Computed values

| formula | symmetry | method | result |
|---|---|---|---|
| tetragonal Ge2 Pd1 Sr1 Zn1 | I4̄m2 | r²SCAN | strontium 4d density of states at the Fermi energy per eV per strontium atom 0.27; palladium 4d density of states at the Fermi energy per eV per palladium atom 0.27; zinc 3d density of states at the Fermi energy per eV per zinc atom 0.014; germanium 4s density of states at the Fermi energy per eV per germanium atom 0.041; germanium 4p density of states at the Fermi energy per eV per germanium atom 0.38 |
| tetragonal Mg1 Ni4 Si2 | I4/mcm | r²SCAN | nickel 3d density of states at the Fermi energy per eV per nickel atom 0.47; silicon 3p density of states at the Fermi energy per eV per silicon atom 0.34 |
| hexagonal Al2 Ca1 Cu4 Hf1 | P6̄m2 | r²SCAN | calcium 3d density of states at the Fermi energy per eV per calcium atom 0.49; hafnium 5d density of states at the Fermi energy per eV per hafnium atom 0.92; copper 3d density of states at the Fermi energy per eV per copper atom 0.086; aluminum 3p density of states at the Fermi energy per eV per aluminum atom 0.39 |
| hexagonal Ag1 Al1 La1 | P6̄2m | r²SCAN | lanthanum 5d density of states at the Fermi energy per eV per lanthanum atom 1.11; lanthanum 4f density of states at the Fermi energy per eV per lanthanum atom 0.083; silver 4d density of states at the Fermi energy per eV per silver atom 0.056; aluminum 3p density of states at the Fermi energy per eV per aluminum atom 0.44 |